DFT results

quartz (silica) in P3₂21 / LDA (remark: doubtful: it includes the strain energy of another functional's geometry) / energy relative to the Ima2 structure -16.91 meV/atom